First-principles data

NaTlS2 in R-3m; DFT-r2SCAN (remark: doubtful); direction-averaged hole mass m_h (harmonic mean) 0.815 mₑ